DFT results

oxygen on V(110), after 3 L of O2 at 350 K was studied in kinetic Monte Carlo on PET-MAD (a learned potential), where its oxygen coverage equals 0.54 ML.

O-covered Rh(111) prepared by dosing 255 L of O₂ at 200 K was studied in kinetic Monte Carlo on r2SCAN (VASP), where its oxygen coverage equals 0.44 ML.

Within kinetic Monte Carlo on r2SCAN (VASP), oxygen on the Ru(0001)-supported Pt monolayer following 3 L O₂ exposure at 400 K is found to have an oxygen coverage of 0.00 ML.